DFT results

- RhRu7 [Fm-3m]: WC density of states N(E) averaged over approximately EF ± 0.2 eV 1.018 states/eV per atom
- Zn2InBi2 [I4/mmm], on the lattice of Zn2InSb2: HSEsol+SOC density of states N(E) averaged over approximately EF ± 0.2 eV 0.298 states/eV per atom
- ordered Cd0.8Hg0.2O [I4/m]: r2SCAN meta-GGA reflectance (589 nm) 22.48 %, refractive index n (λ = 589 nm) 2.689, imaginary part of the refractive index at 589 nm 0.515, refractive index n (λ = 193 nm) 1.949, imaginary part of the refractive index at 193 nm 0.937
- Ni2SiO4 [Fd-3m], +1% biaxial strain in the (001) plane: DFT (PBEsol) (remark: doubtful) me* 0.98 m₀
- C5H8Te3 [C2/c]: r²SCAN+rVV10 hole effective mass (harmonic mean over directions) 1.207 m₀
- MgNi4Ga3 [R-3m], at 2 GPa: DFT (PBEsol) density of states N(E) averaged over approximately EF ± 0.2 eV 0.440 states/eV per atom
- CaInVF6 [P312], +2% uniaxial strain along [0001]: PET-OMat-S (machine-learned potential) atomic volume 18.8 Å³/atom
- NbWCr2 [Fm-3m]: HSE06 hybrid DFT theoretical energy gap 0.00 eV
- ordered In0.5Ga0.5Se [P4/mmm]: PET-OMat-S (machine-learned potential) (remark: without LO-TO splitting) highest Γ-point phonon frequency 128 cm-1
- SnGeSeTe [Pm], -1.5% biaxial strain in the (001) plane: r²SCAN+rVV10 cell parameter a 4.653 angstrom, unit-cell edge length b 4.042 angstrom, lattice parameter c 11.61 angstrom, crystallographic density Dx 6.053 g/cc, mean nearest-neighbour distance 2.695 angstrom, shortest Ge–X distance (X in the first shell) 2.523 angstrom
- WIrCoCu [F-43m], at 4 GPa: r2SCAN meta-GGA density of states N(E) averaged over approximately EF ± 0.2 eV 0.539 states/eV per atom, average electron speed at the Fermi level 3.168 10⁵ m/s, spin polarization ratio near the Fermi energy 65.18 %, largest atomic spin magnetic moment 1.375 μB
- VWB4 [Pmmm], +1% uniaxial strain along [100]: r2SCAN meta-GGA cell parameter a 3.059 angstrom, unit-cell edge length b 3.114 angstrom, lattice parameter c 5.240 angstrom, crystallographic density Dx 9.250 g/cc, mean nearest-neighbour distance 1.933 angstrom, shortest W–X distance (X in the first shell) 2.356 angstrom
- Ta8Si [I4/mmm]: MACE-MPA-0 (machine-learned potential) (remark: without LO-TO splitting) highest Γ-point phonon frequency 313 cm-1
- Ni12AlP3 [P4/mmm]: DFT (PBEsol) softest optical mode frequency at q = 0 (negative if unstable) 76.67 cm-1
- Zr8Mo [I4/mmm]: BEEF-vdW density of states N(E) averaged over approximately EF ± 0.2 eV 1.644 states/eV per atom
- InSeI [P3m1]: rev-vdW-DF2 (remark: doubtful) me* 0.38 m₀